Simulation summary

When orthorhombic Sn3Ge2C (#44) is calculated with PET-OMat-S (machine-learned potential), the minimum optical phonon frequency ω_min at the Γ point (imaginary modes negative) is 55.68 cm-1.
We ran GGA-PBEsol on BaCdAsF (P4/nmm) (+3% uniaxial strain along [001]) and found that its minimum optical phonon frequency ω_min at the Γ point (imaginary modes negative) is 55.52 cm-1.
When hexagonal NbB2 (#191) (in the ZrB2 lattice) is calculated with GGA-PBEsol, the minimum optical phonon frequency ω_min at the Γ point (imaginary modes negative) is 346.1 cm-1.
When fluorite TiO2 is calculated with LDA, the minimum optical phonon frequency ω_min at the Γ point (imaginary modes negative) is 98.21 cm-1.
When Ge3SiO8 (Cmmm) (+1% biaxial strain in the (100) plane) is calculated with GGA-PBE, the minimum optical phonon frequency ω_min at the Γ point (imaginary modes negative) is 173.7 cm-1, the mean clamped-ion dielectric constant is 4.333 and the direction-averaged n(0) is 2.082.
We ran GGA-PBEsol on wurtzite GaN ((11-20) in-plane biaxial strain of +2.4%) and found that its minimum optical phonon frequency ω_min at the Γ point (imaginary modes negative) is 135.5 cm-1, its mean clamped-ion dielectric constant is 6.154 and its direction-averaged n(0) is 2.481. As measured, unstrained GaN (hexagonal, P63mc) has a refractive index of 2.4. As measured, unstrained GaN (wurtzite, P63mc) has an electronic permittivity of 5.2 (averaged over three Cartesian directions).
When Cu2O (Pn-3m) (+3% uniaxial strain along [111]) is calculated with rigid-ion Morse (force field), the minimum optical phonon frequency ω_min at the Γ point (imaginary modes negative) is -28.75 cm-1.
When orthorhombic Ge3N2O3 (#36) is calculated with MACE-MPA-0 (machine-learned potential), the minimum optical phonon frequency ω_min at the Γ point (imaginary modes negative) is 74.19 cm-1.
When trigonal Te ((0001) in-plane biaxial strain of -2.4%) is calculated with PBE+D3, the minimum optical phonon frequency ω_min at the Γ point (imaginary modes negative) is 81.51 cm-1.
When rhombohedral ordered In0.5Al0.5Sb (#160) (+1.5% (0001) biaxial strain, out-of-plane dimension fixed) is calculated with MACE-MPA-0 (machine-learned potential), the minimum optical phonon frequency ω_min at the Γ point (imaginary modes negative) is 41.84 cm-1.
We ran GGA-PBEsol on MgLaLuO4 (I4mm) and found that its minimum optical phonon frequency ω_min at the Γ point (imaginary modes negative) is -124.6 cm-1 and its mean clamped-ion dielectric constant is 4.615.
When hexagonal LaPd2Si3 (#191) is calculated with PET-OMat-S (machine-learned potential), the minimum optical phonon frequency ω_min at the Γ point (imaginary modes negative) is 51.66 cm-1.
When GeSi3 (R3m) (+2.4% biaxial strain in the (0001) plane, other dimensions held) is calculated with MACE-MPA-0 (machine-learned potential), the minimum optical phonon frequency ω_min at the Γ point (imaginary modes negative) is 109.7 cm-1.
When orthorhombic ScVH2 (#47) is calculated with GGA-PBE, the minimum optical phonon frequency ω_min at the Γ point (imaginary modes negative) is 165.2 cm-1.
We ran PET-OMAD-S+D3(BJ) (machine-learned potential) on cristobalite-like BAsO4 (+1% strain applied along the [110] axis) and found that its minimum optical phonon frequency ω_min at the Γ point (imaginary modes negative) is 208.6 cm-1.
When tetragonal ZrVCN (#123) is calculated with GGA-PBEsol (remark: doubtful), the minimum optical phonon frequency ω_min at the Γ point (imaginary modes negative) is 201.1 cm-1.